First-principles data

Compound & Space group & Method & Phonon-corrected volume V at 300 K from the r2SCAN meta-GGA [Å³ per atom] \\
\hline
Dy2Pt4Ga3 & Cmce & r2SCAN, at 300 K with vibrations & 17.91 \\